DFT results

compound, system, experiment, theory, remark, magnetic moment [Bohr magnetons per atom]
L12 MnNi₃, uniaxial [001] strain of +2%, "unstrained MnNi3 (Pm-3m): saturation moment per atom 1.015 μB (ordered, annealed 3 weeks at 470 C, extrapolated to infinite field and 0 K, specific magnetization)", HISS, "doubtful: the run may have ended in a false, metastable or unconverged electronic or spin state", 1.5